Simulation summary

With transition-state theory on rev-vdW-DF2//r2SCAN+rVV10 (no better than guessing on published processes), we obtain for the initial uptake of tricarbonyl(trimethylenemethane)ruthenium after the inhibitor benzenethiol (100 Pa; a layer with a one-molecule gap in each cell wherever it stays) on bare Ru(0001) against SiOCH (modelled by methylated amorphous SiO2 with 2.8 Si-CH3 and 1.4 OH per nm²) (at 10 Pa precursor) (remark: this method missed its lab check on sticking probabilities; first steps on ideal surfaces, not a film's selectivity; one patch of a glass that a learned potential made; the slab may have a lower form; this approach missed its lab check on selectivity; uptake on Ru(0001) may be too high; uptake on SiOCH may be too low) a log10 of the ratio of the uptake rate on Ru(0001) to that on SiOCH at 150 °C of 11.3.